Formula, Symmetry, Theory, Remark, D(E) averaged from about 0.2 eV below to about 0.2 eV above EF [states/eV per atom]
Ni₂Au₂In₅Bi, "P3m1, #156", r²SCAN, doubtful, 0.466